{"compound": "InGaZnO4 in a low-density amorphous state at 4.75 g/cm³", "system": "Ga atom (bonded to 4 O; 3.19 Å from the defect) at an O vacancy (charge +2; the missing O was bonded to 2 In, 1 Ga and 1 Zn; nearest metals Ga at 2.1 Å, In at 2.2 Å, In at 2.7 Å, Zn at 2.9 Å and Ga at 3.1 Å)", "method": "LAK on r2SCAN geometries", "remark": "such values missed their lab check; a learned potential made the glass; includes a lasting rearrangement of the glass", "quadrupole coupling C_Q of ⁷¹Ga [MHz]": 24.2}
{"compound": "Sc5Re2C7", "space_group": "Cmmm", "system": "r2SCAN structure, axes c < a < b", "method": "HSE06 + Boltzmann transport with a constant mean free path", "remark": "the same calculation in r2SCAN missed its lab check; a component's sign depends on the scattering that is assumed; so anisotropic that a polycrystal's value can lie far from the mean", "ordinary weak-field Hall coefficient at 295 K (negative if electron-like) (field along a) [×10⁻¹⁰ m³/C]": 6.53, "ordinary weak-field Hall coefficient at 295 K (negative if electron-like) (field along b) [×10⁻¹⁰ m³/C]": -2.59, "ordinary weak-field Hall coefficient at 295 K (negative if electron-like) (field along c) [×10⁻¹⁰ m³/C]": 13.8, "ordinary weak-field Hall coefficient at 295 K (negative if electron-like) (averaged over directions) [×10⁻¹⁰ m³/C]": 5.91}
{"compound": "baddeleyite-type HfO2", "system": "(v_O–C_O) defect complex, charge -2, on the O site with 4 Hf at 2.14 to 2.25 Å, atom: C with 4 Hf at 2.08 to 2.15 Å and 1 O at 2.63 Å, part of the defect", "method": "r2SCAN ΔSCF", "remark": "such values missed their lab check", "initial-state part of the C 1s shift (relative to interstitial C at charge +4) [eV]": -10.75}
{"compound": "cubic AsB", "space_group": "F-43m, no. 216", "system": "intrinsic stacking fault on (111), ε_⊥ = +3% (tension positive), energies as enthalpies at the resulting constant normal stress, period 48 Å", "method": "TASK on r2SCAN geometries", "remark": "not checked against measurements; a shift away from the gap comes only from the repetition", "computed band gap narrowing [eV]": 0.002, "valence band edge relative to the perfect crystal's [eV]": 0.040, "conduction band edge relative to the perfect crystal's [eV]": 0.038}